* initially clean Al(110) surface with F at a coverage of 8.9 × 10¹⁴ cm⁻², recoil ejection of F from the surface, PKA: outermost F with 1 F–Al bond to the surface, direction: outward normal, cell: 0.90 nm², temperature: 0 K: r²SCAN molecular dynamics (remark: not checked against measurements) outward kinetic energy of the emitted fluorine atom far from the surface, estimated for a recoil of 8.492 eV 0.18 eV, outward kinetic energy of the emitted fluorine atom far from the surface, estimated for a recoil of 10.26 eV 2.34 eV
* quartz (SiO₂) in P3₂21, trigonal, vacancy–vacancy defect pair (V_O–V_O), net spin moment: 1 μB for charge +1, 0 μB for charge 0, metastable defect configuration for charge 0: HISS + one-dimensional multiphonon theory with HSE06 coupling (remark: one charge is never the lowest (negative U); other routes probably dominate; depends on where the coupling is taken; such values missed their lab check badly, and real capture can be far faster) direct MPE electron capture cross section at 300 K (initial charge +1) 3.1e-20 cm²
* Ge(111) with a monolayer of H (one on each outermost Ge atom), etch step (*Ge)GeCl3 + HF(g) + H2O(g) → *GeH + GeCl3F(g) + H2O(g) (HF breaking the last Ge-Ge back bond, with H2O as the proton's relay), in-plane cell area of 1.25 nm²: r²SCAN+rVV10 (remark: this method missed its lab check on barriers) barrier height ΔE‡ above the adsorbed pre-reaction complex 2.41 eV, ETS (relative to separated reactants) 1.50 eV, reverse barrier from the adsorbed products 1.51 eV
* V_N with F added near the fully strained Al₀.₂₅Ga₀.₇₅N/GaN(0001) interface, 1.6 Å into the Al0.25Ga0.75N from interface 2, the N face, (000-1), of GaN against Al0.25Ga0.75N: DFT-HSE06 (remark: one site in one model) M_tot (spin) for charge state +2 0.00 μ_B, shortest bond length of the F atom, to Al, charge state +2 1.875 angstrom, IAO partial charge on F (charge state +2) -0.46 e